Computed values

At the r²SCAN level, Pd₂Eu₃ (#148) shows a plasma energy ħω_p of 1.88 eV, an rms band velocity at the Fermi level of 2.19 ×10⁵ m/s, a product of resistivity and mean free path of 35.0 ×10⁻¹⁶ Ω m², a smallest intraband plasma frequency of 1.75 eV, an ωp,max of 2.10 eV and a ρλ along the most favorable axis of 29.7 ×10⁻¹⁶ Ω m². At the r2SCAN+rVV10 level, HgNa₂I₄ (#227) shows a dNN(Hg–I) of 2.83 Å and a dNN(Na–I) of 3.16 Å. At the r²SCAN level, Pt2SnBi (Pmmn) shows a lightness (L*) of 85, a color coordinate a* of 0.00, a b* value of 7 and a C* value in CIELAB color space of 7. According to r²SCAN, Al₂Fe₉Y (#127) has a density of states at the Fermi energy of 0.68 per eV per atom. According to r²SCAN, HfTaPt4 (C2/m) has an unsigned quadrupole coupling constant (QCC) of Ta of 183 MHz and a highest-frequency Ta NQR line of 38.7 MHz. At the r2SCAN+rVV10 level, PtLa₂P (#166) shows a total DOS at the Fermi energy calculated with SOC of 0.76 per eV per atom and a cohesion energy calculated with SO coupling of 5.73 eV atom⁻¹. At the r2SCAN+U level, UGa₂PbI₈ (#10) shows a formation energy from the elements of -0.7 eV atom⁻¹. At the r²SCAN level, Pd₆Ge₂P (#189) shows a lightness (L*) of 81, a color coordinate a* of -2, a b* value of 6 and a C* value in CIELAB color space of 6.